Calculations on Ni3B2 in Fm-3m with r²SCAN yield a net spin moment of 0.0 μ_B/atom.

Calculations on Na3GaTiO5 in Pna21 with r²SCANh yield a net spin moment of 0.0 μ_B/atom.

Calculations on ZrTiC2 in Fd-3m with r²SCAN yield a net spin moment of 0.0 μ_B/atom.

Calculations on KLa2Pt3As3 in P3m1 with r²SCAN yield a net spin moment of 0.0 μ_B/atom.